r²SCAN run on ditungsten nitride [P6_3/mmc], biaxially strained by +0.8% in the (0001) plane finished: lowest optical phonon at the zone centre (negative if imaginary) = 23.69 cm⁻¹
GGA-PBEsol run on In2B4As3Sb3 [P3m1] finished: lowest optical phonon at the zone centre (negative if imaginary) = 26.66 cm⁻¹
GGA-PBEsol run on CSi3 [P-3m1], under uniaxial strain of +3% in the [11-20] direction, other dimensions fixed finished: lowest optical phonon at the zone centre (negative if imaginary) = 89.13 cm⁻¹
GGA-PBEsol run on InMgS4Sc [Imma] finished: lowest optical phonon at the zone centre (negative if imaginary) = 69.65 cm⁻¹